{"compound": "TiSiC2", "space_group": "R3m", "system": "Al_Si center, -1% biaxial strain in the (0001) plane (indexed on the ordered cell), 1 in 16", "method": "PBE", "remark": "doubtful: it includes the strain energy of another functional's geometry", "substitutional energy [eV]": 1.43}
{"compound": "ilmenite CdSnO3", "space_group": "R-3", "method": "PBE+U", "theoretical bandgap energy [eV]": 0.94, "experiment": "band gap 3.07 eV (ilmenite)"}